Simulation summary

At the optB88-vdW//rev-vdW-DF2 level, SiH4 adsorbed on Ru(0001) precovered with 2.5 acac per nm² (1.59 nm² cell, acac: acetylacetonate) (remark: the same calculation in rev-vdW-DF2 missed its lab check on clean surfaces; an adsorbed state may be short-lived; only a state on top of the layer, and a chemisorbed one may have been missed; it may split as it lands) shows an Ead (negative = bound) of -0.32 eV.
According to HSE06 on r2SCAN geometries, an O atom (bonded to 2 In and 1 Ga; 2.16 Å from the defect) at interstitial H (charge +1; as a hydroxyl; nearest metals Zn at 2.6 Å, In at 2.6 Å, In at 2.6 Å, Zn at 3.0 Å and Ga at 3.0 Å) in amorphous InGaZnO_x (In/Ga/Zn molar ratio 2/1/1) (remark: such values missed their lab check; a learned potential made the glass) has a ¹⁷O NMR quadrupolar coupling parameter C_Q of 4.59 MHz.
At the RPBE level, the Σ83 (119)[1-10] symmetric tilt grain boundary in rock-salt TaC (remark: not checked against measurements) shows a work of separation into two free surfaces of 1.68 J/m2.
At the HISS level, the O-site N dopant in amorphous InGaZnO (In/Ga/Zn = 4/1/1) (site: O, original coordination: 2 Ga (1.85, 1.87 Å) + 1 In (2.13 Å), Fermi level: CBM, reference states: ½N2 and ½O2) (remark: a learned potential made the glass; not checked against measurements, and a related check on crystals missed; a single hole may be bound too weakly; one site in one model) shows an E_form, charge state 0 of 4.58 eV.